Calculated properties

Q: What does r2SCAN give for a neutral Zn vacancy (site 5 of 5) in Y2NiZn7 (P-4m2) (30-atom cell)?
A: The average outward breathing displacement of the defect's nearest neighbours is -0.345 Å and the greatest distance moved by any host atom is 0.719 Å.

Q: What does HSE06 give for the (100) surface of tetragonal ordered Mg0.2Zn0.8Se (I-4) (slab thickness = 4.5 Å)?
A: The average nearest-neighbour interatomic distance is 2.354 Å, the z_max − z_min of the slab's atomic positions is 3.804 Å and the shortest nearest-neighbor distance is 2.295 Å.

Task: estimate the r2SCAN+D3(BJ) result for a two-dimensional structure of ordered In0.25Ga0.75Se0.75S0.25 (remark: doubtful).
Answer: valence band maximum below the vacuum level 6.1 eV

Task: estimate the PBEsol result for the (11-20) surface of Hf4AuZnC2 (P-6m2) (8.1 Å film).
Answer: work function 3.4 eV